Simulation summary

crystal  symmetry  case  functional  remark  result
GaInAl2As2Sb2  No. 25  -  PBEsol  -  volume 27.1 Å³ per atom
B27 titanium monosilicide  -  (001) facet, d_slab = 10.0 Å  LDA  -  density of states within about 0.2 eV of the Fermi level 0.883 states/eV per atom
trilithium antimonide (Li3Sb)  No. 221  neutral missing Li atom (site 1 of 2), periodic cell with 32 atoms  revTPSS  -  density of states within about 0.4 eV of the Fermi level 0.428 states/eV per atom
molybdenum diphosphide (MoP2)  No. 36  (010) facet, d_slab = 11.1 Å  LDA  -  density of states within about 0.2 eV of the Fermi level 0.248 states/eV per atom
Al3Lu  No. 194  (10-10) facet, d_slab = 10.5 Å  LDA  -  work function 3.74 eV
molybdenum (Mo)  -  (110) facet, d_slab = 11.2 Å  PBE  -  density of states within about 0.2 eV of the Fermi level 0.833 states/eV per atom
AlGaAsSb  No. 160  (11-20) facet, d_slab = 8.3 Å  PBE  -  electron affinity 4.08 eV
cubic CsPbCl3  Pm-3m  -  PBEsol  -  formation energy -1.54 eV per atom
Al4GaPAs4  No. 160  -  r2SCANh+D4  -  computed widest gap near the Fermi level 2.102 eV; computed gap between filled and empty levels 2.102 eV
Nb2CN  Imm2  (100) surface, 4.5 Å film  r2SCAN  -  density of states within about 0.2 eV of the Fermi level 0.701 states/eV per atom
rhombohedral Sb  R-3m  (10-11) surface, 10.8 Å film  PBE  doubtful  density of states within about 0.2 eV of the Fermi level 0.145 states/eV per atom
SnGe3Si2N8  No. 6  -  PET-MAD-S 1.6 (machine-learned potential)  -  formation energy -0.45 eV per atom
Ga2In2Se3Te  No. 156  Bi-on-Te substitution, 1-in-4 replacement  HSE03  -  computed widest gap near the Fermi level 0.395 eV; computed gap between filled and empty levels 0.000 eV
Zr2TiSSe5  Cm  sheet, 1 layer  PBE+D3(BJ)  -  mean distance to the nearest neighbour 2.576 Å; height between the outermost atoms 3.284 Å; lattice constant a 3.656 Å; lattice constant b 18.98 Å
AlGaAs2  No. 8  (010) facet, d_slab = 8.0 Å  PBEsol  -  electron affinity 3.88 eV
W2CoPtP2  Pmn21  (100) surface, 7.9 Å film  PBEsol  -  density of states within about 0.2 eV of the Fermi level 0.787 states/eV per atom
L12 Ni3Fe  Pm-3m  (111) surface, 4.0 Å film  PBEsol  -  mean distance to the nearest neighbour 2.388 Å; distance between the film's outermost nuclei 1.954 Å; shortest distance between two atoms 2.388 Å
GaRhLi2  No. 119  neutral missing Li atom (next to 4 Ga, 4 Li and 6 Rh), (001)-oriented, in-plane biaxial strain of -3%, supercell size 32 atoms  PBEsol  -  density of states within about 0.4 eV of the Fermi level 0.325 states/eV per atom
Mg2STe  No. 8  (010) facet, d_slab = 10.8 Å  HSE06  -  electron affinity 3.05 eV
GeSb2Se2Te2  R3m  sheet, 1 layer  r2SCAN+rVV10  doubtful: it includes the strain energy of another functional's geometry  formation energy -0.09 eV per atom
Zr3CN2  No. 11  -  PBEsol  -  volume 12.1 Å³ per atom
NbBi2LiO6  No. 6  -  PBEsol  -  formation energy -1.88 eV per atom
AgBiS2  R-3m  neutral Bi vacancy, 28-atom cell  PBEsol  -  mean outward shift of the defect site's first shell of neighbours 0.243 Å; largest shift of a host atom 0.292 Å
aluminium arsenide (AlAs)  -  (110)-oriented slab, ca. 8 Å thick, outermost arsenic exchanged for antimony  PBEsol  -  computed smallest direct gap 0.855 eV